First-principles data

AlRbF<sub>4</sub> (space group P4/mmm), electrons as charge carriers by HSE06 with spin–orbit coupling => Seebeck coefficient at 600 K (doping 1e+18 per cm³) -494 μV/K, Seebeck coefficient at 600 K (doping 1e+19 per cm³) -299 μV/K, Seebeck coefficient at 600 K (doping 1e+20 per cm³) -124 μV/K
DySBr (space group Pmmn), positive charge carriers (holes) by HSE06 hybrid DFT => Seebeck coefficient at 600 K (doping 1e+18 per cm³) 598 μV/K, Seebeck coefficient at 600 K (doping 1e+19 per cm³) 401 μV/K, Seebeck coefficient at 600 K (doping 1e+20 per cm³) 212 μV/K, Seebeck coefficient at 600 K (doping 1e+21 per cm³) 89 μV/K
MgNa<sub>2</sub>B<sub>4</sub>N<sub>4</sub>H<sub>20</sub> (space group I4<sub>1</sub>/a), electrons as charge carriers by HSE06 with spin–orbit coupling => Seebeck coefficient at 600 K (doping 1e+18 per cm³) -612 μV/K, Seebeck coefficient at 600 K (doping 1e+19 per cm³) -414 μV/K, Seebeck coefficient at 600 K (doping 1e+20 per cm³) -223 μV/K, Seebeck coefficient at 600 K (doping 1e+21 per cm³) -61 μV/K
α-Nb<sub>2</sub>C (space group Pnma), electrons as charge carriers by r²SCAN with spin–orbit coupling (remark: The undoped crystal's own electrons and holes change the coefficient by 10 μV/K or more up to 10²¹ per cm³ at 300 K, up to 10²¹ at 600 K and up to 10²¹ at 900 K, and the second set's often at heavier doping and lower temperature too. Those values hang on the overlap, and on giving electrons and holes the same relaxation time. r2SCAN can close a real gap) => Seebeck coefficient at 600 K (doping 1e+18 per cm³) -45 μV/K, Seebeck coefficient at 600 K (doping 1e+19 per cm³) -45 μV/K, Seebeck coefficient at 600 K (doping 1e+20 per cm³) -46 μV/K, Seebeck coefficient at 600 K (doping 1e+21 per cm³) -46 μV/K
GaH2P3O10·2H2O (space group P2/c), electrons by r²SCAN with spin–orbit coupling => Seebeck coefficient at 600 K (doping 1e+18 per cm³) -497 μV/K, Seebeck coefficient at 600 K (doping 1e+19 per cm³) -301 μV/K, Seebeck coefficient at 600 K (doping 1e+20 per cm³) -128 μV/K
double perovskite MgCa<sub>2</sub>TeO<sub>6</sub>, electrons as charge carriers by HSE06 with spin–orbit coupling => Seebeck coefficient at 600 K (doping 1e+18 per cm³) -504 μV/K, Seebeck coefficient at 600 K (doping 1e+19 per cm³) -308 μV/K, Seebeck coefficient at 600 K (doping 1e+20 per cm³) -132 μV/K
Ca2ZrTiO6 (space group P21/c), holes by HSE06 with spin–orbit coupling => Seebeck coefficient at 600 K (doping 1e+18 per cm³) 842 μV/K, Seebeck coefficient at 600 K (doping 1e+19 per cm³) 644 μV/K, Seebeck coefficient at 600 K (doping 1e+20 per cm³) 447 μV/K, Seebeck coefficient at 600 K (doping 1e+21 per cm³) 263 μV/K
RbBO<sub>2</sub> (space group R-3c), positive charge carriers (holes) by HSE06 with spin–orbit coupling (remark: The holes are so heavy that they may hop rather than move in bands, which the calculation assumes) => Seebeck coefficient at 600 K (doping 1e+18 per cm³) 795 μV/K, Seebeck coefficient at 600 K (doping 1e+19 per cm³) 597 μV/K, Seebeck coefficient at 600 K (doping 1e+20 per cm³) 398 μV/K, Seebeck coefficient at 600 K (doping 1e+21 per cm³) 199 μV/K